DFT results

## MnCu (space group Pmma, #51), 2 + 2 superlattice
DFT-PBEsol results
density: 8.923 g cm⁻³
mean distance to the closest neighbouring atom: 2.288 angstrom
a-axis lattice constant: 6.745 angstrom
b lattice parameter: 2.425 angstrom
c-axis length: 8.090 angstrom
mean nearest-neighbour (NN) distance of manganese for a coordination number of 11: 2.469 angstrom

## TaTiMn4B2 (space group C2/m), 2 + 2 superlattice
DFT-PBEsol results
density: 9.274 g cm⁻³
mean distance to the closest neighbouring atom: 2.158 angstrom
a-axis lattice constant: 8.722 angstrom
b lattice parameter: 2.925 angstrom
c-axis length: 13.20 angstrom
conventional unit cell angle β: 90.03 °

## CeSnO4 (space group P4/nmm, #129), 2 + 2 superlattice
DFT-HSE06 results
density: 7.467 g cm⁻³
mean distance to the closest neighbouring atom: 2.252 angstrom
a-axis lattice constant: 3.695 angstrom
c-axis length: 10.52 angstrom
mean nearest-neighbour (NN) distance of cerium for a coordination number of 8: 2.307 angstrom
mean nearest-neighbour (NN) distance of tin for a coordination number of 8: 2.229 angstrom

## CdPbZr6 (space group P4/nmm, #129), 2 + 2 superlattice
DFT-r2SCAN results
density: 7.940 g cm⁻³
mean distance to the closest neighbouring atom: 3.090 angstrom
a-axis lattice constant: 4.369 angstrom
c-axis length: 18.99 angstrom
mean nearest-neighbour (NN) distance of cadmium for a coordination number of 12: 3.155 angstrom
mean nearest-neighbour (NN) distance of lead for a coordination number of 12: 3.207 angstrom